AlHf$_3$Zr$_2$ (Cmmm, No. 65) | r2SCAN meta-GGA | C$_{44}$ 56.3 GPa | C$_{55}$ 78.7 GPa | C$_{66}$ 57.4 GPa
Y3Mg2RhIr2Zn (Amm2) | r2SCAN meta-GGA | C$_{44}$ 38.3 GPa | C$_{55}$ 52.0 GPa | C$_{66}$ 50.3 GPa
Fe$_2$P$_2$Zr (I4/mmm, No. 139) | r2SCAN meta-GGA | C$_{11}$ 400 GPa | C$_{12}$ 110 GPa | C$_{13}$ 116 GPa | C$_{33}$ 346 GPa | C$_{44}$ 122 GPa | C$_{66}$ 159 GPa
CaO$_3$Sn (C2/c, No. 15) | r2SCAN meta-GGA | C$_{46}$ 3.5 GPa
O$_8$PdSn$_2$Sr$_2$ (C2/m, No. 12) | r2SCAN meta-GGA | C$_{46}$ -5.1 GPa
K$_2$S$_5$Sn$_2$ (C2/c, No. 15) | r2SCAN+rVV10 | C$_{11}$ 47.4 GPa | C$_{12}$ 20.9 GPa | C$_{13}$ 28.6 GPa | C$_{22}$ 36.5 GPa | C$_{23}$ 20.7 GPa | C$_{33}$ 64.9 GPa
CuNb$_3$Ru$_4$ (I4/mmm, No. 139) | r2SCAN meta-GGA | C$_{11}$ 401 GPa | C$_{12}$ 163 GPa | C$_{13}$ 176 GPa | C$_{33}$ 375 GPa | C$_{44}$ 105 GPa | C$_{66}$ 91.0 GPa
Ge$_2$S$_5$ (P-1, No. 2) | r2SCAN+rVV10 | C$_{11}$ 34.7 GPa | C$_{12}$ 4.9 GPa | C$_{13}$ 2.3 GPa | C$_{22}$ 30.8 GPa | C$_{23}$ 6.9 GPa | C$_{33}$ 19.5 GPa
GaNiZr (P-62m, No. 189) | r2SCAN meta-GGA | C$_{11}$ 261 GPa | C$_{12}$ 79.6 GPa | C$_{13}$ 121 GPa | C$_{33}$ 217 GPa | C$_{44}$ 103 GPa
In$_2$RhSc (I4/mmm, No. 139) | r2SCAN meta-GGA | C$_{11}$ 144 GPa | C$_{12}$ 75.0 GPa | C$_{13}$ 63.4 GPa | C$_{33}$ 118 GPa | C$_{44}$ 38.3 GPa | C$_{66}$ 70.3 GPa
MgSe$_4$SnZn (I-4, No. 82) | r2SCAN+rVV10 | C$_{16}$ 1.1 GPa
MnO$_4$P (P-1, No. 2) | r2SCAN+U | C$_{24}$ 0.6 GPa | C$_{25}$ 0.4 GPa | C$_{26}$ -51.0 GPa | C$_{34}$ 17.0 GPa | C$_{35}$ 22.6 GPa | C$_{36}$ -28.7 GPa
N$_6$Sc$_2$YZr$_3$ (C2/m, No. 12) | r2SCAN meta-GGA | C$_{44}$ 170 GPa | C$_{55}$ 169 GPa | C$_{66}$ 166 GPa | C$_{15}$ -12.4 GPa | C$_{25}$ 11.5 GPa | C$_{35}$ 0.9 GPa
CoCr$_2$MnSe$_6$ (R3, No. 146) | r2SCAN meta-GGA | C$_{11}$ 134 GPa | C$_{12}$ 54.4 GPa | C$_{13}$ 62.8 GPa | C$_{33}$ 113 GPa | C$_{44}$ 40.6 GPa | C$_{14}$ -5.7 GPa
Fe2HfGe (Fm-3m) | r2SCAN meta-GGA | C$_{11}$ 324 GPa | C$_{12}$ 69.4 GPa | C$_{44}$ 120 GPa
SiTa$_3$Te$_6$ (Pnma, No. 62) | r2SCAN+rVV10 | C$_{11}$ 144 GPa | C$_{12}$ 10.2 GPa | C$_{13}$ 33.7 GPa | C$_{22}$ 43.4 GPa | C$_{23}$ 11.5 GPa | C$_{33}$ 134 GPa